Computed values

Compound, Case, Method, Shortest C_ads–Pd_surf bond distance [angstrom], Largest change in C-C bond length on adsorption [angstrom], Maximum change in C–F bond length upon adsorption [angstrom]
hexafluorobutadiene (C4F6) adsorbate on a pristine Pd(111) surface, "adsorbed without dissociation, 0.95/nm²", r²SCAN+rVV10, 2.00, 0.182, 0.048